compound  system  method  remark  Bader charge of the reacting Si at the TS [e]  Bader charge of the reacting O at the TS [e]  Bader charge of the reacting I at the TS [e]  Bader charge of the reacting H at the TS [e]
α-quartz SiO2(0001) with a geminal silanol density of 9.7 × 10^14 OH/cm²  etch step (*O)2Si(OH)2 + HI(g) → (*O)2SiI(OH) + H2O(g) (HI replacing OH), 1.44 nm² cell  r2SCAN+rVV10  the saddle covers only a later part of the step  3.09  -1.21  -0.56  0.58